Simulation summary

WSnCu$_6$Se$_8$ (space group F$\bar{4}$3m, cubic)
functional: r2SCAN meta-GGA
electron–LO-phonon coupling constant α$_e$: 0.116
binding energy of the electron polaron: 2.5 meV
electron-polaron mass m$_{pol}$: 0.11 mₑ
Frohlich coupling strength for holes: 0.325
polaron binding energy E$_p$ (holes): 7.1 meV
m* (hole polaron): 1.1 mₑ

olivine-type calcium thiosilicate
functional: r2SCAN meta-GGA
CBM shift per unit temperature at room temperature excluding lattice expansion: -0.28 meV/K
zero-point renormalization of the conduction band minimum at fixed lattice parameters: -114 meV
CBM renormalization at room temperature without thermal expansion: -161 meV

β-germanium disulfide, electron carriers
functional: HSE06 hybrid DFT
thermopower S with 1e+18 carriers/cm³ at 900 K: -645 uV/K
thermopower S with 1e+19 carriers/cm³ at 900 K: -446 uV/K
thermopower S with 1e+20 carriers/cm³ at 900 K: -249 uV/K
thermopower S with 1e+21 carriers/cm³ at 900 K: -77 uV/K

Ca2MoO4 (space group Pbca)
functional: r2SCAN+U
formation energy per atom: -2.8 eV atom⁻¹

C$_4$H$_4$AgF$_4$N$_2$NbO (space group Cmce, orthorhombic)
functional: r2SCAN+rVV10
remark: without LO-TO splitting
top zone-centre optical mode: 3236 cm-1

ScSr$_3$P$_3$ (space group Pnma, orthorhombic)
functional: r2SCAN+rVV10 and r2SCAN
wavenumber of the most intense infrared band: 315 cm-1
integrated molar absorption coefficient of the strongest IR band: 665 km/mol
total integrated IR intensity: 3725 km/mol
maximum polar LO phonon wavenumber: 365 cm-1

TiAlN$_2$ (space group P4/mmm, tetragonal)
functional: r2SCAN meta-GGA
electrical resistivity along the a axis at room temperature: 15 micro-ohm cm
resistivity parallel to c at room temperature: 11 micro-ohm cm

WTeSe (space group P$\bar{3}$m1, trigonal), at 300 K
functional: r2SCAN+rVV10
frequency below which phonons contribute 50% of κ$_L$ in 100 nm grains: 73 cm-1
frequency below which phonons contribute 90% of κ$_L$ in 100 nm grains: 111 cm-1

kilchoanite (tricalcium disilicate), electron carriers
functional: r2SCAN+SOC
thermopower S with 1e+18 carriers/cm³ at 900 K: -551 uV/K
thermopower S with 1e+19 carriers/cm³ at 900 K: -354 uV/K
thermopower S with 1e+20 carriers/cm³ at 900 K: -168 uV/K

Ba$_3$OS$_2$ (space group P$\bar{3}$m1, trigonal)
functional: r2SCAN+rVV10 and r2SCAN
average ħω_LO: 35 meV

Cr$_2$Sr$_3$Ge$_3$O$_{12}$ (space group Ia$\bar{3}$d, cubic)
functional: r2SCAN+U
distance to the convex hull: 0.0 meV/atom
D$_{calc}$: 5.19 g/cc

Ag$_8$Te$_3$Se (space group P1, triclinic), holes
functional: r2SCAN+SOC
remark: The undoped crystal's own electrons and holes change the coefficient by 10 μV/K or more up to 10¹⁹ per cm³ at 600 K and up to 10²⁰ at 900 K, and the second set's often at heavier doping and lower temperature too. Those values, of which some even have their sign reversed, hang on the gap, and on giving electrons and holes the same relaxation time. r2SCAN usually makes a gap too narrow. HSE06 gives these bands a gap of 0.56 eV
maximum power factor divided by relaxation time at room temperature: 11 ×10¹⁰ W/(m K² s)
maximum power factor divided by relaxation time at 600 K: 20 ×10¹⁰ W/(m K² s)
maximum power factor divided by relaxation time at 900 K: 26 ×10¹⁰ W/(m K² s)